Compound & System & Method & Remark & Correlation energy U [eV] \\
\hline
N_O in a-InGaZnO4 (cooling rate 3 K/ps) & mean value over the sites & r2SCAN & a learned potential made the glass; not checked against measurements, and a related check on crystals missed; a single hole may be bound too weakly & 0.25 \\